- alpha-cristobalite SiO$_{2}$ (101) surface carrying 4.9 × 10¹⁴ single silanols/cm², band of the Hf-N stretch of N bonded to two C and Hf (mixed with the skeletal bend at N bonded to two C and Hf; the lower in wavenumber of 2 such; one mode per cell) at the reacting site after the step O-H* + HfCp(NMe2)3 → O-Hf(C5H5)(NMe2)2* + HNMe2, 1.6 nm² per periodic cell: rev-vdW-DF2 (remark: the product may have lower forms) average length of the bonds undergoing the stretching vibration 2.122 Å
- NH$_{2}$/NH-terminated amorphous Si$_{3}$N$_{4}$ (4.3 NH$_{2}$/nm², 4.3 NH/nm²), band of the antisymmetric N-H stretch of weakly hydrogen-bonded NH2 bonded to Si (one mode per cell) at the reacting site after the step N-H* + SiMe3(NMe2) → N-SiMe3* + HNMe2, 1.2 nm² per periodic cell: r²SCAN+rVV10 (remark: one small patch, and a learned potential made the glass; the product may have lower forms) average length of the bonds undergoing the stretching vibration 1.016 Å, Cartesian spring constant between the bonded atoms along the internuclear axis 40.3 eV/Å²
- otherwise H-covered Si(110), band of the antisymmetric C-H stretch of CH3 bonded to Si (2 modes per cell) at the reacting site after the step Ga(CH3)3(g) → Ga(CH3)2* + CH3* (at two bonded surface atoms (bare Si and bare Si)), 1.3 nm² cell: GGA-PBEsol (remark: the product may have lower forms) average length of the bonds undergoing the stretching vibration 1.104 Å
- amorphous InGaZnO$_{4}$ surface with 6.9 OH groups per nm², band of the O-H stretch of OH bonded to Ga (one mode per cell) at the reacting site before the step O-GaMe2* + H2O → O-GaMe(OH)* + CH4 (earlier: GaMe3 binds at O-H and loses Me as CH4), 1.2 nm² per periodic cell: rev-vdW-DF2 (remark: one small patch, and a learned potential made the glass) average length of the bonds undergoing the stretching vibration 0.973 Å